r²SCAN run on tetragonal As2Ni2Sr [I4/mmm, No. 139] finished: electronic DOS in a window of about ±0.2 eV centered on the Fermi energy = 0.617 states/eV per atom
LDA run on PtAg3 [Pm-3m], +2% uniaxial strain along [111] finished: electronic DOS in a window of about ±0.2 eV centered on the Fermi energy = 0.322 states/eV per atom, mean Fermi velocity ⟨v_F⟩ = 8.639 10⁵ m/s
HSE06 run on tetragonal FO4Rb3 [I4/mmm, No. 139] finished: electronic DOS in a window of about ±0.2 eV centered on the Fermi energy = 1.063 states/eV per atom, shear modulus (VRH average) = 10.03 GPa, E_Hill = 26.08 GPa, elastic stiffness c11 = 38.32 GPa, elastic stiffness c12 = 22.38 GPa, elastic stiffness c13 = 7.42 GPa
PBEsol run on hexagonal CoMn5 [P-62m, No. 189] finished: electronic DOS in a window of about ±0.2 eV centered on the Fermi energy = 1.211 states/eV per atom, shear modulus (VRH average) = 155.0 GPa, E_Hill = 399.0 GPa, elastic stiffness c11 = 511.4 GPa, elastic stiffness c12 = 245.8 GPa, elastic stiffness c13 = 173.3 GPa
mBEEF run on tetragonal MgNb2Ni3 [P4/mmm, No. 123] finished: electronic DOS in a window of about ±0.2 eV centered on the Fermi energy = 0.673 states/eV per atom
r²SCAN run on hexagonal LaRh2Zn3 [P6/mmm, No. 191] finished: electronic DOS in a window of about ±0.2 eV centered on the Fermi energy = 0.460 states/eV per atom, unscreened plasma energy averaged over polarisation directions = 4.646 eV, free-carrier plasma energy in the ab plane = 4.080 eV, c-axis Drude plasma frequency = 5.609 eV, direction-averaged ρλ = 12.63 10⁻¹⁶ Ω m², ρλ perpendicular to the c-axis = 15.99 10⁻¹⁶ Ω m²
N12 run on Ca6InGaO2 [Fm-3m], at 4 GPa finished: electronic DOS in a window of about ±0.2 eV centered on the Fermi energy = 0.711 states/eV per atom
r²SCAN run on trigonal As2AuLaZn [P3m1, No. 156] finished: electronic DOS in a window of about ±0.2 eV centered on the Fermi energy = 0.045 states/eV per atom
LAK run on Ti2Rh [I4/mmm] (remark: doubtful: the average over energy may be far from the value at the Fermi level itself, and can even change the other way) finished: electronic DOS in a window of about ±0.2 eV centered on the Fermi energy = 0.426 states/eV per atom
OFR2 run on cubic Ag2MgY [Fm-3m, No. 225] finished: electronic DOS in a window of about ±0.2 eV centered on the Fermi energy = 0.722 states/eV per atom, mean Fermi velocity ⟨v_F⟩ = 5.107 10⁵ m/s
mTASK run on trigonal AlGa2N2P [P3m1, No. 156], biaxially strained by +1% in the (11-20) plane finished: electronic DOS in a window of about ±0.2 eV centered on the Fermi energy = 0.042 states/eV per atom
HISS run on orthorhombic AlMgY [Imma, No. 74] finished: electronic DOS in a window of about ±0.2 eV centered on the Fermi energy = 0.506 states/eV per atom
r2SCAN+D3(BJ)-ATM run on Si5C3 [R3m], -2% uniaxial strain along [0001] finished: electronic DOS in a window of about ±0.2 eV centered on the Fermi energy = 0.141 states/eV per atom, E_strain = 6.650 meV atom⁻¹, stress along the uniaxial loading direction (positive for tension) = -7.982 GPa
PBEsol run on tetragonal Au4Sc [I4/m, No. 87], +2.4% uniaxial strain parallel to [110] finished: electronic DOS in a window of about ±0.2 eV centered on the Fermi energy = 0.274 states/eV per atom, E_strain = 3.384 meV atom⁻¹, stress along the uniaxial loading direction (positive for tension) = 2.610 GPa
r2SCAN+SOC run on SrCu [R-3m] finished: electronic DOS in a window of about ±0.2 eV centered on the Fermi energy = 0.539 states/eV per atom, mean Fermi velocity ⟨v_F⟩ = 5.210 10⁵ m/s
LDA run on rhombohedral BiGa5P4 [R3m, No. 160] finished: electronic DOS in a window of about ±0.2 eV centered on the Fermi energy = 0.116 states/eV per atom
vdW-DF2 run on trigonal AgCaNi2Zn2 [P-3m1, No. 164] finished: electronic DOS in a window of about ±0.2 eV centered on the Fermi energy = 0.484 states/eV per atom
mTASK run on Zr2As [I4/mmm] finished: electronic DOS in a window of about ±0.2 eV centered on the Fermi energy = 0.511 states/eV per atom
PBEsol run on SrPd2As2 [I4/mmm] finished: electronic DOS in a window of about ±0.2 eV centered on the Fermi energy = 0.382 states/eV per atom
rSCAN run on tetragonal Al2Sc3Zn [P4/mmm, No. 123], under biaxial strain of +3% in the (110) plane, other dimensions fixed finished: electronic DOS in a window of about ±0.2 eV centered on the Fermi energy = 0.527 states/eV per atom
WC run on tetragonal GaNiSc2 [P4/mmm, No. 123] finished: electronic DOS in a window of about ±0.2 eV centered on the Fermi energy = 0.637 states/eV per atom, mean Fermi velocity ⟨v_F⟩ = 3.660 10⁵ m/s
AM05 run on hexagonal Al3Ge2PdZr3 [P-62m, No. 189] finished: electronic DOS in a window of about ±0.2 eV centered on the Fermi energy = 0.690 states/eV per atom
r2SCAN+SOC run on Mg2GaSi [Amm2], -2.25% uniaxial strain along [100], other dimensions held finished: electronic DOS in a window of about ±0.2 eV centered on the Fermi energy = 0.163 states/eV per atom, mean Fermi velocity ⟨v_F⟩ = 10.07 10⁵ m/s, E_strain = 4.442 meV atom⁻¹, stress along the uniaxial loading direction (positive for tension) = -3.422 GPa
PBEsol run on rhombohedral HfN2Sc2 [R-3m, No. 166] finished: electronic DOS in a window of about ±0.2 eV centered on the Fermi energy = 0.467 states/eV per atom, shear modulus (VRH average) = 54.45 GPa, E_Hill = 145.2 GPa, elastic stiffness c11 = 339.3 GPa, elastic stiffness c12 = 77.26 GPa, elastic stiffness c13 = 54.94 GPa
r2SCAN+D3(BJ) run on monoclinic PdPtSe4 [C2/m, No. 12], biaxially strained by -0.75% in the (100) plane finished: electronic DOS in a window of about ±0.2 eV centered on the Fermi energy = 0.300 states/eV per atom, E_strain = 1.170 meV atom⁻¹, half-trace of the in-plane stress tensor (compression negative) = -1.272 GPa
vdW-DF3-opt2 run on rhombohedral GeLa2Rh3 [R-3m, No. 166], biaxially strained by -4.5% in the (0001) plane finished: electronic DOS in a window of about ±0.2 eV centered on the Fermi energy = 0.621 states/eV per atom, E_strain = 54.51 meV atom⁻¹, half-trace of the in-plane stress tensor (compression negative) = -10.79 GPa
PBEsol+SOC run on trigonal C2LaNY2 [P-3m1, No. 164] finished: electronic DOS in a window of about ±0.2 eV centered on the Fermi energy = 1.067 states/eV per atom
PBEsol run on ZrIrPdAl [F-43m] finished: electronic DOS in a window of about ±0.2 eV centered on the Fermi energy = 0.562 states/eV per atom, mean Fermi velocity ⟨v_F⟩ = 4.474 10⁵ m/s, unscreened plasma energy averaged over polarisation directions = 4.545 eV, direction-averaged ρλ = 11.99 10⁻¹⁶ Ω m²
rVV10 run on Ti3S3Se2Te [P3m1] finished: electronic DOS in a window of about ±0.2 eV centered on the Fermi energy = 0.696 states/eV per atom
OFR2 run on trigonal Cu2Ni [P-3m1, No. 164] finished: electronic DOS in a window of about ±0.2 eV centered on the Fermi energy = 0.586 states/eV per atom, mean Fermi velocity ⟨v_F⟩ = 4.821 10⁵ m/s
GAM run on orthorhombic HfSnTi2 [Pmmm, No. 47] finished: electronic DOS in a window of about ±0.2 eV centered on the Fermi energy = 1.147 states/eV per atom, mean Fermi velocity ⟨v_F⟩ = 2.488 10⁵ m/s, unscreened plasma energy averaged over polarisation directions = 3.488 eV, direction-averaged ρλ = 13.01 10⁻¹⁶ Ω m²
PBEsol run on orthorhombic NbPt2Rh2VZn2 [C222, No. 21] finished: electronic DOS in a window of about ±0.2 eV centered on the Fermi energy = 0.511 states/eV per atom, spin polarization near E_F = 36.46 %, highest spin moment of any atom = 0.505 μ_B